First-principles data

With r²SCAN+rVV10, we obtain for the reaction O-H* + Hf(MeCp)2Me2 → O-Hf(MeCp)Me2* + MeCpH (Hf(MeCp)2Me2 = dimethylbis(methylcyclopentadienyl)hafnium) on methylated amorphous SiO2 (a model of SiOCH), with 2.8 Si-CH3 and 1.4 OH per nm² (1.45 nm² cell) (remark: one patch of a glass that a learned potential made; the slab may have a lower form) a H-C distance at the transition state (a bond that the reaction forms) of 1.37 Å, a Hf-O distance at the transition state (a bond that the reaction forms) of 2.24 Å, a O-H distance at the transition state (a bond that the reaction breaks) of 1.26 Å and a lower bound on the transition state's imaginary frequency of 948 cm-1.